Computed values

Compound & Space group & System & experiment & Theory & Remark & Result \\
\hline
In2VTe4 & P-3m1 & - & - & r²SCAN+rVV10 & without LO-TO splitting & highest Γ-point phonon frequency 217 cm-1 \\
Sr2RuIrO6 & R-3 & - & - & PBEsol+U & - & optical permittivity ε_opt 25.1; ionic permittivity 19.8; refr. index 5.01; n_max − n_min 0.296; sub-gap reflectivity R 0.445; electronic polarisability 25.5 Å³ per formula unit \\
rock-salt NaF & No. 225 & - & formation enthalpy = -136 kcal/mol (rock-salt) & r2SCAN meta-GGA & - & formation energy per atom -3.0 eV per atom \\
RbSbO2 & No. 15 & - & - & r2SCAN meta-GGA & - & phonon contribution to the Helmholtz free energy (T = 50 K) 46 meV atom⁻¹; phonon contribution to the Helmholtz free energy (T = 100 K) 41 meV atom⁻¹; phonon contribution to the Helmholtz free energy (T = 200 K) 22 meV atom⁻¹; phonon contribution to the Helmholtz free energy (T = 298 K) -6 meV atom⁻¹; phonon contribution to the Helmholtz free energy (T = 600 K) -131 meV atom⁻¹; phonon contribution to the Helmholtz free energy (T = 1000 K) -355 meV atom⁻¹ \\
CuO & P42/mmc & - & CuO (monoclinic, C2/c): formation enthalpy = -155.2 kJ/mol, or -0.8043 eV/atom (298 K) & r2SCAN meta-GGA & - & formation energy per atom -0.8 eV per atom \\
CoP2O6 & No. 15 & - & - & r²SCAN+U & - & net magnetization 0.2 μB/atom \\
Ca5As4 & No. 64 & 300 K & - & r²SCAN+rVV10 & - & lattice thermal conductivity along the a axis within a single 100 nm grain 1.4 W m-1 K-1; intragrain lattice thermal conductivity along b for a grain size of 100 nm 1.4 W m-1 K-1; c-axis κph within one 100 nm crystallite 1.7 W m-1 K-1 \\
BaSnSeS & No. 186 & - & - & r²SCAN and r²SCAN+rVV10 & - & largest ωLO among the polar modes 330 cm-1 \\
TiWN2 & No. 123 & inner-shell 4f electrons of W atoms, reference: tungsten, in space group 229 & - & r2SCAN meta-GGA & - & XPS binding energy referenced to EF 32.41 eV; core-level binding energy shift 1.01 eV; initial-state BE shift 1.51 eV; relaxation contribution to the binding energy shift -0.51 eV \\
CdAl4As4Se & No. 160 & - & - & r2SCAN meta-GGA & - & largest ωLO among the polar modes 398 cm-1 \\
Ba3Sc2O5Se & P4/mmm & electrons & - & r²SCAN+SOC & - & largest ratio of power factor to scattering time at 300 K 4.5 ×10¹⁰ W/(m K² s); largest ratio of power factor to scattering time at 600 K 14 ×10¹⁰ W/(m K² s); largest ratio of power factor to scattering time at 900 K 23 ×10¹⁰ W/(m K² s) \\
MnSb2O4 & No. 135 & 300 K & - & r²SCAN+U & - & phonon frequency at 50% of cumulative κ_lat (grain size 100 nm) 52 cm-1; phonon frequency at 90% of cumulative κ_lat (grain size 100 nm) 246 cm-1 \\